| Compound | Symmetry | Method | Remark | Energy difference ΔE with respect to the P-31m phase [meV/atom] |
|---|---|---|---|---|
| W2C | Pnnm | PW91 | doubtful: it includes the strain energy of another functional's geometry | -9.56 |